First-principles data

compound  space group  system  theory  remark  result
IrCuZnGa  -  (100) slab, around 10 Å in thickness  PBEsol  -  work function φ 4.58 eV
SrPt₄P₆  C2/c, no. 15  -  r2SCAN  -  V/N 17.4 Å3/atom
Sr₃YRhO₆  R3̄c, no. 167  Eu on the Y site (Eu_Y), 1 of 4 replaced  HSE06  doubtful  calculated widest DOS gap near the Fermi level EF 2.636 eV
(001)-oriented TiNiAl₂ surface  Cmcm, no. 63  t_film = 6.2 Å  HSE06  -  work function φ 3.88 eV
Al2SiSe  I-42d  (110) surface, 4.0 Å film  PBEsol  -  ionisation energy 5.30 eV
ZrNbTaAu₂  Cmcm, no. 63  -  r2SCAN  -  near-Fermi-level density of states (DOS, window half-width ≈ 0.4 eV) 0.683 states/eV per atom; excess enthalpy over a mechanical mixture of I4/mmm Nb₂TaAu₂ and I4/mmm Zr₂TaAu₂ -8.429 meV per atom
Ti₄CoPt₃Si₄  Pm, no. 6  neutral Ti antisite on the Pt site (Ti_Pt) (site 3 of 3), 24-atom cell, chemical potentials of the pure elements  BEEF-vdW  doubtful: it includes the strain energy of another functional's geometry  E_f 1.30 eV
Mg₂AlGa₃Ge₂N₈  Cm, no. 8  -  PBEsol  -  threshold energy for strong absorption (10 per micrometer) 3.408 eV; power reflection coefficient at 589 nm 18.60 %; n at 589 nm 2.507; extinction coefficient at 589 nm 0.142; n at 193 nm 2.806; extinction coefficient at 193 nm 1.428
Li₅CuO₄  C2/m, no. 12  Cd on the Cu site (Cd_Cu), 1 of 7 replaced  LDA  -  calculated gap between the highest occupied and lowest unoccupied levels 0.236 eV
C54 TiSi2  Fddd  (110) surface, 6.2 Å film  r2SCAN+D3(BJ)  -  surface energy per unit area 2.51 J/m^2
MnRh2Al  Fm-3m  (110) surface, 4.2 Å film  r2SCAN+SOC  -  net magnetization 1.16 μ_B/atom
(100)-oriented SrMnSb₂ surface  P4/nmm, no. 129  t_film = 8.7 Å  r2SCAN  not the ground state  near-Fermi-level density of states (DOS, window half-width ≈ 0.2 eV) 0.439 states/eV per atom; spin polarization ratio near the Fermi energy 41.19 %; maximum atom-resolved spin moment 3.537 μB